Simulation summary

TiSi2 (titanium disilicide) (Fddd), C54 crystal, b axis shortest and c longest, stretched parallel to [101], all but the axial stress relaxed
functional: DFT-r2SCAN
remark: not checked against measurements
engineering strain corresponding to the ideal tensile strength: 15.7 %

structural model 2 of SiO2 on (001)-oriented Si, Si atom (bonded to 1 H at 1.49 Å and 3 Si at 2.36 to 2.39 Å; bonded to the added H; 2.5 Å into the Si from the interface) at a regular Si-Si bond with added 2 H (charge 0; 1.3 Å into the Si from the interface) in a stack
functional: HSE06 ΔSCF
remark: atoms' shifts narrowly missed their lab check; one small model of the interface; atoms move off their sites; the named bond stays whole, and another breaks; the frozen core made Si's shifts 12% too large in test molecules
Si 2p XPS chemical shift from the mean binding energy inside the defect-free silicon: 0.15 eV